First-principles data

When Ru impurity at the coincidence interface of (111)-oriented Rh and (0001)-oriented Ti (one solute atom per 1.00 nm², matched at 16:13 surface cells, rotated by 13.9°, Ti strained by 1.6% and 1.6%) is calculated with GGA-PBEsol (remark: not checked against measurements; an idealized interface, with no sites tried inside the Ti; a lower structure may exist), the impurity segregation energy from substitutional solution in bulk rhodium, energetically most favourable site (negative if bound) is 0.10 eV.